Simulation summary

compound; space group; system; method; result; expt.
LaIrSi3; I4mm; -; DFT (PBEsol); "ρ_calc 7.764 g/cc; average nearest-neighbor distance 2.524 angstrom; lattice parameter along the a axis 4.255 angstrom; c 9.814 angstrom; avg. NN distance at the La site (17 neighbors) 3.257 angstrom"; a = 4.278, c = 9.831 Å (BaNiSn3 type, powder x-ray diffraction)
PtSBr2; P21/m; -; r2SCAN+rVV10; "shortest Pt–neighbor distance in the first coordination shell 2.289 angstrom; longest Pt bond length in the first coordination shell 2.502 angstrom"; -
NaO; P63/mmc; -; AM05; static ε_r 7.4; -
InGa5Te3Se3; Cm; -1% uniaxial strain along [010]; HSE06+D3(BJ); "calculated lowest direct bandgap 1.681 eV; energy difference ΔE with respect to the unstrained lattice 0.630 meV per atom; uniaxial normal stress (compression negative) -0.762 GPa"; -